Computed values

[r2SCAN, static, by perturbation theory] K3SbS4 (Cmc21): d_powder(ω = 0) = 8.12 pm/V, static SHG d_max (parallel polarizations) = 12.80 pm/V